Computed values

antipolar orthorhombic (Pbca) Hf0.5Zr0.5O2 doped with 6.25 cat.% Ho, charge-compensated by oxygen vacancies on 1.56% of the O sites (cell and ions relaxed to zero stress, single Hf15Zr15Ho2O63 SQS cell) was studied in r2SCAN+rVV10, where its average effective coordination number of Ho equals 6.4, its mean bond length around Ho equals 2.257 angstrom, its average effective coordination number of Hf equals 6.8, its mean bond length around Hf equals 2.133 angstrom, its average effective coordination number of Zr equals 6.7 and its mean bond length around Zr equals 2.146 angstrom.